Simulation summary

monoclinic Rb2Ti6O13 (rubidium hexatitanate) (space group C2/m) | r2SCAN | electron effective mass for density of states calculations 6.3 m₀ | effective conduction band density of states (300 K) 4e+20 cm^-3 | spacing of the two lowest CBs 0.01 eV | hole mass 6.7 m₀ | density of states effective mass of holes 8.2 m₀ | 300 K effective density of valence-band states NV 5.9e+20 cm^-3
triclinic C16H32CoN2O16P4 (space group P-1) | r2SCAN+rVV10 shifted to the HSE06 gap | optical absorption edge at 1 μm⁻¹ (direct transitions only) 7.42 eV | calculated E_onset − Eg 2.51 eV | optical absorption edge at 10 μm⁻¹ (direct transitions only) 7.64 eV | direct optical absorption coefficient α at λ = 589 nm 0.00 per μm | photovoltaic efficiency limit of a 0.5 μm film from direct optical transitions 0.0 %
orthorhombic Ru5Zn2B4 (space group Pbam) | r2SCAN | orbital-resolved DOS at EF for Ru 4d (eV⁻¹ per Ru atom) 0.70 | orbital-resolved DOS at EF for Zn 3d (eV⁻¹ per Zn atom) 0.033 | orbital-resolved DOS at EF for B 2p (eV⁻¹ per B atom) 0.081
trigonal TaNb3Cr8 (space group P3m1) | r2SCAN (remark: metallic, and in good metals electrons carry most of the heat) | bulk modulus divided by modulus of rigidity 3.33 | speed of longitudinal sound waves 6.27 km s⁻¹ | shear-wave speed cs 2.90 km s⁻¹ | average speed of sound 3.27 km s⁻¹ | Debye temperature θD 406 K | κph,min 1.2 W/m·K
trigonal RbAgPdCl6 (space group P312) | r2SCAN+rVV10 | hole effective mass in the ab plane 19 m₀ | hole eff. mass (c direction) 24 m₀
monoclinic C10H10Br2Cl4CuN2 (space group C2/c) | r2SCAN+rVV10 | formation energy -0.2 eV atom⁻¹
Bi5O2S5 (space group C2/m) | r2SCAN | plasma energy ħω_p 1.76 eV | Fermi velocity vF (rms) 3.49 ×10⁵ m/s | bulk resistivity × electron mean free path 60.9 ×10⁻¹⁶ Ω m² | ωp,min 1.44 eV | plasma frequency along the direction where it is highest 2.05 eV | ρλ product along the best axis 48.1 ×10⁻¹⁶ Ω m²
monoclinic Sc6GeP2Te3 (space group C2/m) | r2SCAN | 3p orbital population per P atom (occupied states) 4.1 | occupied P 3p band center relative to the Fermi level -3.47 eV | 5s orbital population per Te atom (occupied states) 1.7 | occupied Te 5s band center relative to the Fermi level -12.21 eV | 5p orbital population per Te atom (occupied states) 4.7 | occupied Te 5p band center relative to the Fermi level -3.82 eV
tetragonal Mg30CdZnO32 (space group P4/mmm) | r2SCAN | electron effective mass for density of states calculations 0.38 m₀ | effective conduction band density of states (300 K) 5.8e+18 cm^-3 | spacing of the two lowest CBs 2.07 eV | hole mass 2.6 m₀ | density of states effective mass of holes 4.1 m₀ | 300 K effective density of valence-band states NV 2.1e+20 cm^-3
monoclinic Rb2B2S7 (space group C2/c) | r2SCAN+rVV10 | energy separation between the two highest valence bands 0.00 eV
monoclinic Cs2Li3I5 (space group C2/m) | HSE06 | calculated Eg 5.0 eV
tetragonal Ba2PdZn4Ge3 (space group P-4m2) | r2SCAN | DOS at EF 0.26 per eV per atom
SrNbO2N (space group P42/mcm) | HSE06 | calculated Eg 1.4 eV [observed: SrNbO2N (phase not stated): band gap 1.8 eV]
orthorhombic Al5P3Se3 (space group Pmm2) | r2SCAN shifted to the HSE06 gap | index of refraction along a at a wavelength of 589 nm 2.65 | refractive index at 589 nm for light polarized along b 2.68 | c-axis refractive index at 589 nm 2.68
monoclinic CoMn5O12 (space group C2/m) | r2SCAN+U+rVV10 | average Bader charge of Co 1.68 e | average Bader charge of Mn 2.00 e | average Bader charge of O -0.97 e
rhombohedral Rb3Y3NpO8 (space group R-3m) | r2SCAN | total magnetic moment per atom 0.2 μB per atom